Simulation summary

formula & case & functional & minimum O-Ru distance [angstrom] & Q_Bader of solute O [e] & atomic volume of the O solute (Voronoi) [Å3] \\
\hline
interstitial O at the asymmetric 53° (12 -10 -2 3)/(-4 -6 10 13) grain boundary in hcp Ru & rank 1 among 161 sites, lowest MLIP energy first, solute density 0.77 nm⁻² & r2SCAN meta-GGA & 1.99 & -0.97 & 11.4 \\